Computed values

Crystal & Space group & Method & First-stage gravimetric O2 release capacity [%] \\
\hline
CoTl2TeO7 & Imma & r²SCAN+U & 3.8 \\
Sn5GeO12 & Pmmm & r²SCAN+rVV10 & 3.7 \\
Rb6MnW2O12 & C2/m & r²SCAN+U & 1.0 \\